{"compound": "PtCo3Ti4", "space_group": "C2/m", "method": "MACE-MPA-0 (machine-learned potential)", "remark": "doubtful", "volume per atom [Å³/atom]": 14.0}
{"compound": "Sn2CdZnO6", "space_group": "R3", "method": "WC", "theoretical E_gap [eV]": 0.85}
{"compound": "alpha-YSF", "space_group": "P4/nmm", "system": "As substituting for S, 1 in 8", "method": "r2SCAN", "substitutional energy [eV]": 3.43}
{"compound": "NbSe2Cl2", "space_group": "P-1", "system": "sheet, 2 layers", "method": "SevenNet-l3i5+D3(BJ) (machine-learned potential)", "cleavage energy Ecl [J m⁻²]": 0.30}
{"compound": "CaHI", "space_group": "P4/nmm", "system": "atomically thin sheet, 1 layer", "method": "r²SCAN+D3(BJ)", "theoretical Eg^dir [eV]": 4.484}
{"compound": "KCNSe(0 1 0)", "space_group": "Pbcm", "system": "10.0 Å film", "method": "PBEsol", "E_surf [J m⁻²]": 0.18}
{"compound": "Pt4CuSe8", "space_group": "R-3m", "system": "P substituting for Se (3-fold site), 1 in 16", "method": "vdW-DF3-opt1", "remark": "doubtful: it includes the strain energy of another functional's geometry", "substitutional energy [eV]": 0.60}
{"compound": "La3Ni4Si2", "space_group": "C2/m", "system": "(010) surface, 6.0 Å film", "method": "PBEsol", "workfunction [eV]": 3.34}